{"compound": "Mo(110)-(2×1) with 0.5 ML of O in threefold hollow sites", "system": "surface Mo atom (bonded to H, O and 10 Mo; 1.1 Å below the adsorbate-free surface's top heavy atom) beside intact adsorbed SiH3(NiPr2), surface concentration Γ = 0.89 nm⁻²", "method": "PBEsol ΔSCF on r2SCAN+rVV10 geometries", "remark": "its lab check passed, but had no case like this; at best metastable, as a reacted form is lower", "Mo 3d5/2 core-level binding energy relative to EF (calibrated against one experimental peak) [eV]": 227.99, "Mo 3d5/2 core-level shift with respect to the substrate line [eV]": 0.09}